Calculated properties

Crystal & Symmetry & Theory & Formation energy from the elements [eV atom⁻¹] \\
\hline
CoMn & P-6m2 & PBEsol & -0.03 \\